Simulation summary

Calculations on Mo-on-Mo(110) thermal ALD with a Mo(EtPh)2 dose ahead of each CH3OH dose (doses: 10 Pa for 2 s then 100 Pa for 10 s, with 5 s purges, PhEt: ethylbenzene) with a mean-field microkinetic model on r2SCAN+rVV10//rev-vdW-DF2 (worse than guessing on published processes) (remark: this model missed its lab check; the model has no sink for the precursor's carbon, so any that stays limits growth; saturation is unsure, as dense layers rebuild the surface; no growth of Mo, with solid C favoured; that may be false, as this functional puts deposition too far uphill; not yet steady) yield a net number of Mo atoms deposited per unit area per cycle at 200 °C of 0.00 atoms/nm².